Simulation summary

Ru(0001) (clean surface), reaction Cu(hfac)2 → Cu(hfac)* + hfac* (Cu(hfac)2 = bis(hexafluoroacetylacetonato)copper) at a full inhibitor layer of aniline (bound by aniline → C6H6N* + ½ H2; 1.9 per nm²), less one molecule per cell,, 1.57 nm² periodic slab model / optB88-vdW//r²SCAN+rVV10 (remark: not checked against measurements; from a constrained structure, not a true saddle) / transition-state energy (relative to the separated reactants) -3.79 eV / shift of the transition-state energy by the inhibitor (inhibited less uninhibited surface, each at its best site) 0.04 eV
W(110) (clean surface), reaction SiH2(NEt2)2 → SiH2(NEt2)* + NEt2* (SiH2(NEt2)2 = bis(diethylamino)silane) at a full inhibitor layer of butanethiol (bound by BuSH → C4H9S* + ½ H2; 6.1 per nm²), less one molecule per cell,, 1.48 nm² periodic slab model / rev-vdW-DF2//r²SCAN+rVV10 (remark: not checked against measurements; the inhibitors move aside, over an unknown barrier; the reference layer relaxed to a lower form; the top may be a constrained point on the way into the layer) / transition-state energy (relative to the separated reactants) 3.02 eV / shift of the transition-state energy by the inhibitor (inhibited less uninhibited surface, each at its best site) 6.15 eV
a-HfO₂ with an OH site density of 6.7 sites/nm², reaction HfCl4 → HfCl3* + Cl* at a full inhibitor layer of butyl(dimethylamino)dimethylsilane (bound by SiMe2(nBu)(NMe2) + H* → SiC6H15* + C2H7N; 2.5 per nm²), 1.19 nm² periodic slab model / rev-vdW-DF2//r²SCAN+rVV10 (remark: not checked against measurements; one patch of a glass that a learned potential made; the top may be a constrained point on the way into the layer; the top of the way in, as none of the reaction's own was located) / transition-state energy (relative to the separated reactants) 1.11 eV / shift of the transition-state energy by the inhibitor (inhibited less uninhibited surface, each at its best site) 2.87 eV
bare Cu(111), reaction [C8H17O3P]H* + RuO4 → [C8H17O3P]ORuO2(OH)* at a full inhibitor layer of octylphosphonic acid (bound by OctPO3H2 → PC8H18O3* + ½ H2; 5.4 per nm²), 1.48 nm² cell / optB88-vdW//r²SCAN+rVV10 (remark: not checked against measurements) / transition-state energy (relative to the separated reactants) 0.65 eV / activation barrier (from the adsorbed state) 1.09 eV / reaction energy (from the separated reactants to the adsorbed products) -1.02 eV
bare TiN(100), reaction Ru(cymene)(chd) → Ru(cymene)* + chd* (Ru(cymene)(chd) = (1,3-cyclohexadiene)(p-cymene)ruthenium) at a full inhibitor layer of butanethiol (bound by BuSH → C4H9S* + ½ H2; 5.6 per nm²), less one molecule per cell,, 1.78 nm² cell / optB88-vdW//r²SCAN+rVV10 (remark: not checked against measurements; from a constrained structure, not a true saddle; the reference layer relaxed to a lower form) / transition-state energy (relative to the separated reactants) 7.84 eV / activation barrier (from the adsorbed state) 8.78 eV